DFT results

- YPt2Si2 (I4/mmm): r2SCAN (remark: not checked against measurements; the lattice has imaginary phonons at 295 K in one or more functionals) open-sheet share of the Fermi surface area 73 %, closed hole pocket share of the Fermi surface area 27 %